SnGe2SiO8 in Pmmm; r2SCAN; theoretical lowest direct bandgap 1.843 eV
NaBiSn2O6 in C2/m; HSE06@PBE; theoretical lowest direct bandgap 3.374 eV